{"formula": "Ag₂GeSeTe₂", "sg": "Cmc2₁", "xc": "r²SCAN+SOC", "remark": "doubtful: it includes the strain energy of another functional's geometry", "E_f [eV per atom]": -0.12}
{"formula": "Al₅As₂Sb₃", "sg": "I4̄m2", "case": "+1% biaxial strain in the (001) plane", "xc": "HSE06 hybrid DFT", "theoretical band gap [eV]": 1.41}
{"formula": "Nb3Au2", "sg": "I4/mmm", "case": "+1.5% uniaxial strain along [100]", "xc": "HSE06 hybrid DFT", "average DOS within approximately ±0.2 eV of the Fermi level [states/eV per atom]": 0.515, "strain-induced change in total energy [meV per atom]": 2.041, "uniaxial tensile stress (negative in compression) [GPa]": 2.406}
{"formula": "AsNS₂F₆", "sg": "C2/m", "case": "at 0.5 GPa", "xc": "r²SCAN+D3(BJ)", "atomic volume [Å^3/atom]": 15.0}
{"formula": "Cs2MgPbSe4", "sg": "I-42m", "case": "on the lattice of Cs2MgPbTe4", "xc": "LDA+SOC", "remark": "without LO-TO splitting", "highest-frequency Γ mode without LO–TO splitting [cm⁻¹]": 243}
{"formula": "BaCuSn", "sg": "P6₃/mmc", "xc": "DFT (PBEsol)", "E_f [eV per atom]": -0.38}
{"formula": "GaGe2Sb", "sg": "I-42d", "xc": "DFT (PBEsol)", "average DOS within approximately ±0.2 eV of the Fermi level [states/eV per atom]": 0.034, "Hill-averaged shear modulus GH [GPa]": 34.15, "modulus of elasticity (Hill average) [GPa]": 85.10, "second-order elastic constant C11 [GPa]": 87.90, "second-order elastic constant C12 [GPa]": 40.50, "second-order elastic constant C13 [GPa]": 39.01}
{"formula": "Sn2AsS", "sg": "R-3m", "case": "-2.4% uniaxial strain along [11-20]", "xc": "DFT (PBEsol)", "remark": "without LO-TO splitting", "highest-frequency Γ mode without LO–TO splitting [cm⁻¹]": 165}